PBE0-D3(BJ) gives the gas-phase reaction AlBr3(OH2) → AlBr3 + H2O a reactant Al-O distance to the leaving group of 1.951 Å, an overall Wiberg-Mayer bond order between the leaving ligand and the rest of the complex of 0.34, a relaxed force constant of the dissociating bond of 116 N/m, an atoms-in-molecules (AIM) charge on the leaving ligand in the reactant of 0.00 e and a D_e to unrelaxed fragments of 135 kJ mol⁻¹.
HSE06 on r²SCAN+rVV10 geometries gives barium-doped tetragonal Hf0.5Zr0.5O2 (space group P42/nmc) with Ba on 3.12% of its cation sites and compensating vacancies on 1.56% of its O sites (zero pressure, one Zr16Hf15BaO63 SQS) (remark: not checked against measurements; the tetragonal cell is distorted, and is tetragonal only on average) a ΔE_HOMO relative to the polar Pca2_1 phase, aligned at the anions of -0.07 eV and a ΔE_C relative to the polar Pca21 phase (aligned at the anions) of 0.13 eV.